Calculated properties

Q: What does r2SCAN+rVV10 give for CaY2HfSe6 (Pmn21)?
A: The formation energy is -1.95 eV/atom.

Task: estimate the r2SCAN meta-GGA result for SnAl8O14 (C2/m, monoclinic).
Answer: formation energy -3.02 eV/atom

Q: What does r2SCAN+D4 give for Y2GeTe4 (R-3m, rhombohedral)?
A: The formation energy is -1.13 eV/atom.

Task: estimate the r2SCAN meta-GGA result for WSrBaO5 (Pnma, orthorhombic).
Answer: formation energy -2.95 eV/atom

Q: What does r2SCAN+U give for Ni5Mn2O8 (Immm)?
A: The formation energy is -1.47 eV/atom.

Q: What does DFT (PBEsol) give for Ir3ScB (Pm-3m, cubic)?
A: The formation energy is -0.63 eV/atom.

Q: What does r2SCAN+rVV10 give for MgBi4S7 (C2/m, monoclinic)?
A: The formation energy is -0.66 eV/atom.

Q: What does r2SCAN meta-GGA give for GaInAgYb (Pnma, orthorhombic) (spin-paired calculation)?
A: The formation energy is -0.45 eV/atom.

Q: What does r2SCAN meta-GGA give for γ-CuI (F-43m)?
A: The formation energy is -0.19 eV/atom.
When CuI (F-43m) is measured, the formation enthalpy is -68 kJ/mol (zincblende).

Q: What does r2SCAN meta-GGA give for Hf2GeSeS4 (R-3m, rhombohedral)?
A: The formation energy is -1.42 eV/atom.

Task: estimate the r2SCAN+rVV10 result for CsTlTe2 (I4/mcm).
Answer: formation energy -0.70 eV/atom

Q: What does r2SCAN+rVV10 give for Pa3LaC4 (P4/mmm, tetragonal)?
A: The formation energy is -0.36 eV/atom.

Task: estimate the r2SCAN meta-GGA result for Ac2O2S (P-3m1, trigonal).
Answer: formation energy -3.42 eV/atom

Q: What does r2SCAN+rVV10 give for Ga2Sb4O9 (P-42_1c, tetragonal)?
A: The formation energy is -1.62 eV/atom.

Q: What does r2SCAN meta-GGA give for Ta26ThC27 (Fm-3m, cubic)?
A: The formation energy is -0.63 eV/atom.

Task: estimate the HSE06 hybrid DFT result for InTlS2 (R-3m, rhombohedral).
Answer: formation energy -0.60 eV/atom

Task: estimate the r2SCAN meta-GGA result for Ba4Ni2Ir3In (P2/m).
Answer: formation energy -0.17 eV/atom

Q: What does r2SCAN meta-GGA give for La10Bi8O27 (P1)?
A: The formation energy is -2.66 eV/atom.

Q: What does r2SCAN+U give for V3CaO4 (Cmmm, orthorhombic)?
A: The formation energy is -2.40 eV/atom.

Task: estimate the r2SCAN meta-GGA result for Ir7Co3 (C2/m, monoclinic).
Answer: formation energy 0.04 eV/atom

Q: What does DFT-LDA give for Ca2Pd6Si (R-3m)?
A: The formation energy is -0.78 eV/atom.

Task: estimate the r2SCAN meta-GGA result for Sn8Pd5 (Pm-3m, cubic).
Answer: formation energy -0.29 eV/atom

Task: estimate the r2SCAN+rVV10 result for Al2CuPN4 (I-4, tetragonal).
Answer: formation energy -0.99 eV/atom

Q: What does r2SCAN meta-GGA give for BiAgSe2 (Fd-3m, cubic)?
A: The formation energy is -0.32 eV/atom.
Experimentally, BiAgSe2 (P-3m1) has a formation enthalpy of -94.1 kJ/mol (298 K, EMF).